Simulation summary

Crystal & Symmetry & Case & Functional & Remark & Result \\
\hline
B1 HoS(100)/orthorhombic Gd₃NbO₇(010) & - & - & r²SCAN+rVV10 & - & closest atomic contact across the interface 2.07 Å; interface dipole potential -0.812 eV \\
Fm-3m Pb(110) on Pnma Ca2Ge(100), fit 2 & - & - & r²SCAN+rVV10 & - & closest atomic contact across the interface 3.02 Å; interface dipole potential 1.74 eV \\
monoclinic AlGa₃N₄(010) [wurtzite (11-20)] contacted by cubic VN(100) & - & - & r²SCAN+rVV10 with HSE06 band edges & this method failed a lab check: a barrier's change between two metals on one substrate & φBn 1.37 eV; φBp 2.36 eV \\
rhombohedral LiRhO₂(0001) contacted by CaF2-type NiSi₂(110) & - & - & r²SCAN+rVV10 with HSE06 band edges & this method failed a lab check: a barrier's change between two metals on one substrate & φBn 2.27 eV; φBp 1.12 eV \\
Al0.875Ga0.125As/Zn0.5625Cd0.4375S on Ge(110) & - & - & HSE06 with spin–orbit coupling & this method failed a lab check: barrier for electrons & CBO (Zn₀.₅₆₂₅Cd₀.₄₃₇₅S − Al₀.₈₇₅Ga₀.₁₂₅As) -0.560 eV \\
Si/Si₀.₅₉₃₇₅Ge₀.₃₄₃₇₅Sn₀.₀₆₂₅ heterojunction grown on Si₀.₂₅Ge₀.₇₅(001) & - & - & HSE06 with spin–orbit coupling & - & CBO (Si₀.₅₉₃₇₅Ge₀.₃₄₃₇₅Sn₀.₀₆₂₅ − Si) 0.436 eV; VBO (Si − Si₀.₅₉₃₇₅Ge₀.₃₄₃₇₅Sn₀.₀₆₂₅) -0.211 eV; calculated band gap of Si 0.627 eV; calculated band gap of Si₀.₅₉₃₇₅Ge₀.₃₄₃₇₅Sn₀.₀₆₂₅ 0.853 eV \\
hexagonal MoSe₂(0001)/tetragonal CdZnTe₂(100) [zincblende (110)] & - & - & r²SCAN+rVV10 & - & work of separation 0.220 J m⁻²; closest atomic contact across the interface 3.51 Å; interface dipole potential 0.0208 eV \\
hexagonal CaIn₂P₂(101̄2)/cubic Si(100), fit 2 & - & - & r²SCAN+rVV10 & - & closest atomic contact across the interface 2.23 Å; interface dipole potential -0.643 eV \\
film of Mo(110) on W-terminated WC(0001) & - & - & r²SCAN+rVV10 & - & work of separation 6.15 J m⁻²; min(W_sep, 2γ_metal) 6.15 J m⁻²; θc 34.5 degrees; film–substrate separation 2.33 Å \\
body-centered cubic Nb(110)/orthorhombic LaScO₃(100) & - & - & r²SCAN+rVV10 & - & closest atomic contact across the interface 2.15 Å; interface dipole potential 2.31 eV \\
Ba₂TaO₄ & I4/mmm, #139 & (001) facet & DFT (r2SCAN) & - & electron work function 2.63 eV \\
R-3c AlF3(10-14) on P-31m Li2ZrF6(10-10), fit 2 & - & - & r²SCAN+rVV10 with HSE06 band edges & - & VBO (AlF₃ − Li₂ZrF₆) -0.560 eV; CBO (AlF₃ − Li₂ZrF₆) 1.20 eV \\